Q: What does PET-MAD-S 1.6+D3(BJ) (machine-learned potential) give for orthorhombic Al2GaIn2Sb5 in Imm2?
A: The formation energy from the elements is -0.20 eV/atom.

Task: estimate the PET-MAD-S 1.6 (machine-learned potential) result for TaNbAs2 in Imm2.
Answer: formation energy from the elements -0.71 eV/atom